Simulation summary

formula & space group & case & functional & heat of solution of Si on C's site [eV] & heat of solution of Si on C's site at saturation [eV] & change of volume by one atom of Si on C's site [Å³] \\
\hline
V12Al3C8 & P63/mcm & dilute Si solute & DFT (r2SCAN) & 2.78 & 3.96 & 10.2 \\
Hf3Al3C5 & P63/mmc & dilute Si dopant & DFT (PBEsol) & 1.88 & 2.06 & 13.3 \\
Hf5Al2C3 & R-3m & dilute Si dopant & DFT (r2SCAN) & 1.28 & 2.92 & 12.6 \\
TiVC2 & R-3m & dilute Si dopant & DFT (r2SCAN) & 3.44 & 4.03 & 11.0 \\
Ti2GaC MAX phase & P63/mmc & dilute Si solute & DFT (PBEsol) & 1.58 & 3.10 & 11.6 \\